Crystal & Symmetry & System & Functional & Remark & Result \\
\hline
Mg7CdZn2S6Se4 & P1, #1 & - & r²SCAN & - & direction-averaged hole mass mh (harmonic mean) 0.816 m_0; Cd4ZnS3Se2–Mg4ZnS3Se2 mixing energy (Imm2 endmembers as reference) -2.048 meV/atom \\
GaInO3 & R3c, #161 & - & revPBE & - & direction-averaged hole mass mh (harmonic mean) 1.568 m_0 \\
LaSi2TaO8 & I-4m2, #119 & - & PBEsol & - & direction-averaged hole mass mh (harmonic mean) 1.230 m_0; Voigt–Reuss–Hill shear modulus 72.91 GPa; Young's modulus E in the Hill approximation 193.8 GPa; elastic constant C11 349.8 GPa; elastic constant C12 49.05 GPa \\
RbKZn2F6 & Fm-3m, #225 & - & r²SCAN+D3(BJ) & doubtful & direction-averaged hole mass mh (harmonic mean) 1.120 m_0 \\
BiSb3Te6 & Pm, #6 & - & r²SCAN & doubtful: the gap is so narrow that the bands may be inverted & direction-averaged hole mass mh (harmonic mean) 0.053 m_0 \\
MoAsF & R3m, #160 & - & LDA & doubtful & direction-averaged hole mass mh (harmonic mean) 1.723 m_0 \\
MoSeTe & Cm, #8 & - & vdW-DF-C09 & - & direction-averaged hole mass mh (harmonic mean) 1.545 m_0 \\
In2AlGaO6 & Cm & - & PBE & doubtful & direction-averaged hole mass mh (harmonic mean) 8.390 m_0 \\
CaInAlO4 & R3m, #160 & - & PBE & doubtful & direction-averaged hole mass mh (harmonic mean) 8.177 m_0 \\
Tl2Ga2Te3Se & Fmm2 & - & PW91 & doubtful: the gap is so narrow that the bands may be inverted & direction-averaged hole mass mh (harmonic mean) 0.362 m_0 \\
Ge4Bi3SbTe10 & Pm, #6 & - & PBE & - & direction-averaged hole mass mh (harmonic mean) 0.390 m_0; Ge2Sb2Te5–Ge2Bi2Te5 mixing energy (Cm endmembers as reference) 0.074 meV/atom \\
InGaBAl3N6 & Cm, #8 & - & LDA & doubtful: the cells may differ in a second way, such as a distortion that only some of them made, so their differences needn't come from the stated change & direction-averaged hole mass mh (harmonic mean) 0.761 m_0 \\
Sn5GeN8 & Pm, #6 & - & MS2 & doubtful & direction-averaged hole mass mh (harmonic mean) 2.162 m_0 \\
In2ScGa2AlN6 & Cm, #8 & - & RPBE & - & direction-averaged hole mass mh (harmonic mean) 1.195 m_0 \\
YSc2AlN4 & P2/m, #10 & - & mBJ & - & direction-averaged hole mass mh (harmonic mean) 0.416 m_0 \\
Al4As3P & P-43m, #215 & - & revPBE+D3(BJ) & - & direction-averaged hole mass mh (harmonic mean) 0.281 m_0; Voigt–Reuss–Hill shear modulus 42.18 GPa; Young's modulus E in the Hill approximation 107.7 GPa; highest Gamma-point phonon wavenumber of the calculated cell 415.6 cm⁻¹; AlP–AlAs mixing energy (F-43m endmembers as reference) 4.983 meV/atom; νH 0.276 \\
InAl3As4 & Cc, #9 & - & r²SCAN & - & direction-averaged hole mass mh (harmonic mean) 0.258 m_0 \\
WMoSe3Te & C2/m, #12 & sheet, 2 monolayers & vdW-DF2 & - & direction-averaged hole mass mh (harmonic mean) 1.138 m_0 \\
Sc3AlGa2N6 & C2/m, #12 & - & PBE & - & direction-averaged hole mass mh (harmonic mean) 0.599 m_0; Voigt–Reuss–Hill shear modulus 109.2 GPa; Young's modulus E in the Hill approximation 278.6 GPa; highest Gamma-point phonon wavenumber of the calculated cell 636.9 cm⁻¹; ScGaN2–ScAlN2 mixing energy (R-3m endmembers as reference) 4.506 meV/atom; νH 0.276 \\
PbCd2SeTe2 & Cm & - & r²SCAN & - & direction-averaged hole mass mh (harmonic mean) 0.541 m_0 \\
Al3Nb3N8 & Pm, #6 & - & rev-vdW-DF2 & - & direction-averaged hole mass mh (harmonic mean) 1.269 m_0 \\
CsRbPt3S4 & Fmm2 & - & RPBE & doubtful: it relaxed to a cell whose proportions differ from the given one's by over 8% & direction-averaged hole mass mh (harmonic mean) 2.609 m_0; Cs2Pt3S4–Rb2Pt3S4 mixing energy (Fmmm endmembers as reference) 0.048 meV/atom \\
Al6WO12 & R-3, #148 & - & PBE & doubtful & direction-averaged hole mass mh (harmonic mean) 0.982 m_0 \\
Mg4Zn2S3Te3 & Cm, #8 & - & r²SCAN & - & direction-averaged hole mass mh (harmonic mean) 0.445 m_0; highest Gamma-point phonon wavenumber of the calculated cell 350.7 cm⁻¹; Mg2STe–Zn2STe mixing energy (P3m1 endmembers as reference) 8.171 meV/atom \\